{"compound": "cubic KRbSe (potassium rubidium selenide)", "space_group": "No. 216", "method": "SevenNet-0 (machine-learned potential)", "energy of formation [eV per atom]": -1.08}
{"compound": "hexagonal TiMoSi (titanium molybdenum silicide)", "space_group": "No. 189", "method": "DFT-LDA", "remark": "doubtful: it includes the strain energy of another functional's geometry", "energy of formation [eV per atom]": -0.61}